{"compound": "pristine AlN(10-10)", "system": "ordered monolayer of the carboxylic acid C8H8O2 (R-COOH → RCOO* + H*, R = benzyl, H* on a surface anion), packing density 4.32 molecules/nm², 2 per supercell", "method": "rev-vdW-DF2", "remark": "this kind of calculation missed its lab check", "monolayer thickness (from the uncoated surface's top atom to the molecules', not counting H) [Å]": 7.5}